[one-shot HSE06 on r2SCAN+rVV10 orbitals and geometries] free-standing HfO2 slab (parent phase: polar orthorhombic Pca21, orientation: (111), cation layers: 6), polar axis c, with 1 × (OH⁻ added on the positive face and H⁺ added on the negative face), doped with 1 Al for Hf and 1 interstitial H per 45 Å² cell, dopants in the outermost cation layer at the polarization's positive face (remark: the same calculation in r2SCAN+rVV10 missed its lab check): Al segregation energy with respect to the middle of the slab (negative values favor segregation) = -1.502 eV per Al
[one-shot HSE06 on r2SCAN+rVV10 orbitals and geometries] unsupported (0001) nanosheet of 7 cation layers taken from the wurtzite polymorph of GaN (P6_3mc), 2×2 lateral cell, 3 adsorbed OH⁻ on the positive polar face and 3 H⁺ on the negative one, 1 Al on Ga sites per 35 Å² in the first cation layer of the positive face (remark: the same calculation in r2SCAN+rVV10 missed its lab check): Al segregation energy with respect to the middle of the slab (negative values favor segregation) = -0.516 eV per Al